DFT results

When the reaction Ti(N(CH3)2)2(NH2)Cl* → Ti(N(CH3)2)2(NH2)* + Cl* on N/Ti-terminated TiN(100) is calculated with rev-vdW-DF2 (remark: this method puts whole depositions too far uphill), the reaction energy with each species adsorbed separately is 1.11 eV.